Compound & Symmetry & System & Functional & Remark & Result \\
\hline
AlAsGa$_{2}$N$_{2}$ & P3m1 & Cd$_{\mathrm{Al}}$ defect (3-fold site), sublattice concentration 1/6 & vdW-DF2 & - & density of states N(E) averaged over approximately E$_{F}$ ± 0.4 eV 0.082 states/eV per atom \\
Pd$_{2}$ScTi & P4/mmm & neutral Sc$_{\mathrm{Pd}}$ defect, 32-atom host supercell, chemical potentials taken from the elemental phases & DFT-HSE06 & doubtful: it includes the strain energy of another functional's geometry & formation energy 2.7 eV \\
MgCo6Zn6 & Immm & - & DFT-r2SCAN & - & density of states N(E) averaged over approximately E$_{F}$ ± 0.4 eV 0.447 states/eV per atom; spin polarisation in the vicinity of the Fermi level -25.36 %; maximum spin magnetic moment on a single atom 1.659 μB \\
Au$_{2}$U & P6/mmm & Ga$_{\mathrm{Au}}$ defect, sublattice concentration 1/24 & DFT-PBEsol & not the ground state & unit-cell parameter a 4.777 angstrom; lattice parameter c 2.930 angstrom; average nearest-neighbor distance at the 11-coordinate dopant site 2.975 angstrom; change in average atomic volume -0.182 % \\
hcp Ag & P63/mmc & Hf substituting for Ag, 1 in 36 & DFT-PBEsol & - & density of states N(E) averaged over approximately E$_{F}$ ± 0.4 eV 0.327 states/eV per atom \\
Al$_{6}$Cu$_{2}$Mo$_{3}$Nb & P3m1 & - & DFT-r2SCAN & - & heat of formation -0.3 eV/atom \\
ordered W$_{0.5}$Mo$_{0.5}$SeTe & Cm & - & DFT (LDA) & doubtful: it includes the strain energy of another functional's geometry & heat of formation -0.4 eV/atom \\
IrNiTaZn & I$\bar{4}$m2 & Pt$_{\mathrm{Ir}}$ defect, sublattice concentration 1/8 & MS-PBEl & doubtful: it includes the strain energy of another functional's geometry & substitution energy 0.1 eV \\
AgGa$_{2}$In & P4/mmm & Au$_{\mathrm{Ag}}$ defect, sublattice concentration 1/8 & DFT-HSE06 & - & substitution energy -0.4 eV \\
ordered Ba$_{0.5}$Ca$_{0.5}$P & P$\bar{6}$m2 & - & DFT-HSE06 & - & arithmetic mean of the Voigt and Reuss shear moduli 28.44 GPa; Young's modulus (Voigt–Reuss–Hill average) 70.86 GPa; C11 86.57 GPa; C12 36.14 GPa; C13 21.33 GPa; C33 88.55 GPa \\
CuInPd$_{2}$(100) & I4/mmm & 4.1 Å thick film & DFT-HSE06 & doubtful: it includes the strain energy of another functional's geometry & surface energy γ 1.3 J m⁻² \\
Nb$_{2}$RhS$_{6}$ & - & neutral Va$_{\mathrm{S}}$ defect (site 1 of 3) in a sheet, 45 atoms per supercell & DFT-HSE06 & doubtful & vacuum work function 6.0 eV \\